First-principles data

Crystal; Space group; System; Method; Remark; Result
W3NbTe8; Pm; -; DFT-LDA; -; electronic density of states near the Fermi level (within about 0.4 eV) 0.320 states/eV per atom
CsOs2O6; I41/amd; neutral Cs vacancy, 36-atom cell; GGA-PBEsol; -; electronic density of states near the Fermi level (within about 0.4 eV) 0.606 states/eV per atom
orthorhombic NiGe; Pnma; (010) surface, 3.5 Å film; r²SCAN; -; electronic density of states near the Fermi level (within about 0.4 eV) 0.630 states/eV per atom
WTi3O8; Cmmm; Bi substituting for Ti (site 1 of 2), 1 in 6; DFT-LDA; -; "electronic density of states near the Fermi level (within about 0.4 eV) 0.422 states/eV per atom; spin polarisation of the electronic states near the Fermi level 6.54 %; M_tot per cell 0.612 μB; maximum site-projected spin moment 0.296 μB"
TaC; P6_3mc; neutral C vacancy defect (site 3 of 3), 36-atom supercell; GGA-PBE; -; electronic density of states near the Fermi level (within about 0.4 eV) 0.429 states/eV per atom
Zr2N; P4_2/mnm; -; GGA-PBEsol; -; electronic density of states near the Fermi level (within about 0.4 eV) 0.513 states/eV per atom
Hf3W3C5N; P31m; -; optB86b-vdW; -; electronic density of states near the Fermi level (within about 0.4 eV) 0.489 states/eV per atom
ordered NbSSe0.5Te0.5; P3m1; -; GGA-PBE; doubtful; electronic density of states near the Fermi level (within about 0.4 eV) 0.785 states/eV per atom